When stannite-type CoCu₂SiS₄ is calculated with TPSS, the net magnetization is 0.00 Bohr magnetons per atom.
When Lu₂Ge₂O₅ (space group P3̄m1) is calculated with r²SCAN+rVV10+SOC, the computed band gap Eg is 0.91 eV.
We ran GGA-PBEsol on Sr2SnNbO6 (space group Pmm2) and found that its ρ is 5.978 g/cc, its average nearest-neighbor distance ⟨dNN⟩ is 2.155 angstrom, its lattice parameter a is 4.058 angstrom, its length of lattice vector b is 8.132 angstrom, its cell parameter along the c axis is 4.064 angstrom and its ⟨d⟩ from the Nb site to its 6 NNs is 2.017 angstrom.
When WSiC₂ (space group P6₃mc) (at 5 GPa) is calculated with rev-vdW-DF2, the near-Fermi-level density of states (DOS, window half-width ≈ 0.2 eV) is 0.452 states/eV per atom.